chalcopyrite zinc tin nitride by r²SCAN → ε(0) 13.4
Cs4Co3F10 (#2) by r2SCAN+U → √⟨u_a²⟩ of Cs at 298 K 0.126 Å, RMS atomic displacement (Cs, b axis, 298 K) 0.127 Å, 298 K rms displacement ⟨u_c²⟩^(1/2) of cesium atoms 0.155 Å, √⟨u_a²⟩ of Co at 298 K 0.102 Å, RMS atomic displacement (Co, b axis, 298 K) 0.106 Å, 298 K rms displacement ⟨u_c²⟩^(1/2) of cobalt atoms 0.099 Å
nickel digermanide (NiGe2) (#64) by r²SCAN → electron–phonon mass-enhancement parameter λ 0.41, share of the total EPC constant due to the three lowest-frequency phonon branches 19 %, SC transition temperature (Tc) 0.33 K, superconducting Tc from anisotropic theory 0.37 K, McMillan Tc 0.38 K, superconducting transition temperature from the Allen–Dynes formula 0.39 K
zinc sulphide (ZnS) (#186) by r²SCAN → maximum Pockels coefficient r_max 2.08 pm/V, largest product of the cubed refractive index and the Pockels coefficient 26.4 pm/V, maximum electro-optic figure of merit n³r/ε (ε along the field) 3.09 pm/V
Ni2HfSnO6 (#146), calculated at 600 K by r2SCAN+U → heat-carrier mean free path (median) 55 nm, median vg of heat-carrying phonons 3.2 km/s, median heat-carrier lifetime 12 ps
Mg3IrO6 (#148), calculated at 600 K by r²SCAN → κL 2.9 W/m-K, kL (no isotope scattering) 2.9 W/m-K, lattice thermal conductivity κL for 100 nm grains 2.5 W/m-K, thermal diffusivity due to phonons 0.83 mm²/s, constant-volume heat capacity 3.53 MJ/(m³ K), heat-capacity-weighted relative anharmonic linewidth (% of phonon frequency) 5.7
PaS2I (#59), calculated at 600 K by r2SCAN+rVV10 → heat-carrier mean free path (median) 11 nm, median vg of heat-carrying phonons 1.6 km/s, median heat-carrier lifetime 7.4 ps
Ag2InGaTe4 (#82), CB electrons by r2SCAN with spin–orbit coupling (remark: The undoped crystal's own electrons and holes change the coefficient by 10 μV/K or more up to 10¹⁸ per cm³ at 900 K, and the second set's often at heavier doping and lower temperature too. Those values hang on the gap, and on giving electrons and holes the same relaxation time. r2SCAN usually makes a gap too narrow. HSE06 gives these bands a gap of 0.93 eV) → Seebeck coefficient S at T = 900 K and doping concentration 1e+18 cm⁻³ -274 μV/K, Seebeck coefficient S at T = 900 K and doping concentration 1e+19 cm⁻³ -163 μV/K, Seebeck coefficient S at T = 900 K and doping concentration 1e+20 cm⁻³ -105 μV/K
Ti3Si2 (#127) by r²SCAN → phonon energy ħω below which 50% of the resistivity ρ(77 K) arises 22 meV
BaSrMgSbAs (#36) by r2SCAN+rVV10 and r2SCAN (remark: signs depend on the cell's orientation) → piezoelectric coefficient d15 1.4 pC/N, piezoelectric coefficient d24 -28.1 pC/N, piezoelectric coefficient d31 3.2 pC/N, piezoelectric coefficient d32 -6.5 pC/N, piezoelectric coefficient d33 2.5 pC/N
Ba2LaAsO6 (#225), calculated at 300 K by r²SCAN → wavenumber below which modes carry 50% of the heat in a polycrystal with 100 nm grains 114 cm^-1, wavenumber below which modes carry 90% of the heat in a polycrystal with 100 nm grains 239 cm^-1
SrCaZnAsP (#36) by r²SCAN → optical permittivity ε_opt 8.68, ionic dielectric constant ε_ion 7.64, index of refraction 2.95, optical anisotropy Δn 0.078, normal-incidence reflectivity from ε∞ 0.243, electronic polarizability volume 20.7 Å³ per formula unit